the gas-phase ion-pair formation e⁻ + GaBrI → GaI⁺ + Br⁻ + e⁻ / CCSD(T)//ωB97X-D3(BJ) (remark: not checked against measurements) / Eth (thermochemical, 0 K) 7.42 eV
gas-phase reaction ZrEt(NMe2)3 → ZrEt(NMe2)2 + NMe2 / PBE0-D3(BJ) / R(Zr-N_LG) in the reactant, LG = leaving group 2.038 Å / total bond order to the leaving ligand (Wiberg-Mayer analysis) 0.99 / relaxed bond force constant k_relaxed for the bond that dissociates 286 N/m / net Bader charge on the leaving group in the reactant -0.58 e / electronic dissociation energy with fragments kept at their geometries in the reactant 404 kJ/mol